According to PET-OMAD-S (machine-learned potential), SnGeSc2In2Se8 (C222) has a formation energy of -0.78 eV/atom. At the PBE+D3(BJ) level, the GaAl₂PAs₂(112̄0) surface (#156) (film thickness 7.9 Å) shows a computed band gap of 1.13 eV. At the PBEsol level, the V₂NbTa₂C₅(001) surface (#71) (film thickness 7.7 Å) shows a work function of 4.24 eV. At the PBEsol level, the YNi₂Si₂(100) surface (#139) (film thickness 7.9 Å) shows a mean distance to the nearest neighbour of 2.365 Å, a distance between the film's outermost nuclei of 6.151 Å and a shortest distance between two atoms of 2.202 Å.